First-principles data

- platinum ditelluride (PtTe2), isolated sheet, isotropic in-plane strain of +2%: revPBE (remark: without LO-TO splitting) highest Γ-point phonon frequency 168 cm⁻¹
- Ba2ZrSnO6 (P4/mmm, no. 123): PET-MAD-S 1.6 (machine-learned potential) Voigt–Reuss–Hill shear modulus 101.3 GPa, E_Hill 248.9 GPa, stiffness matrix element C11 301.8 GPa, stiffness matrix element C12 75.14 GPa, stiffness matrix element C13 78.24 GPa, stiffness matrix element C33 310.8 GPa
- Mg7SiN6 (Ibam, no. 72), under biaxial strain of +1.6% in the (001) plane, other dimensions fixed: DFT-PBE ⟨dNN⟩ 2.009 Å, shortest bond length from N to its first coordination sphere 1.774 Å, maximum first-shell bond length around nitrogen 2.259 Å
- RuNiSi2 (Pmn2_1, no. 31): MACE-MPA-0 (machine-learned potential) Voigt–Reuss–Hill shear modulus 98.24 GPa, E_Hill 251.5 GPa, Poisson's ratio (Voigt–Reuss–Hill average) 0.280, isotropic aggregate VP 6.844 km s⁻¹, polycrystalline shear wave velocity 3.784 km s⁻¹, Debye temperature derived from elastic moduli 532.9 K
- W2GeSi3 (P2/m), +3.38% shear strain between [001] and [010]: PET-OMat-S (machine-learned potential) E(ε) − E(0) 5.706 meV atom⁻¹, shear stress component 3.846 GPa
- dibismuth tritelluride (Bi2Te3) (R-3m, no. 166), -1.5% (0001) biaxial strain: DFT (LDA) (remark: doubtful: the gap is so narrow that the bands may be inverted) electron effective mass 0.08 m₀; vs expt.: unstrained Bi2Te3 (tetradymite, R-3m): electron mass = 0.58 m_e (density-of-states)
- CuPt-ordered Ga2PAs (R3m, no. 160): GFN1-xTB (tight binding) V/N 23.2 Å^3/atom
- InGa2N2As (I-4m2, no. 119): DFT-PBE N(E) within ~0.2 eV of EF 0.129 states/eV per atom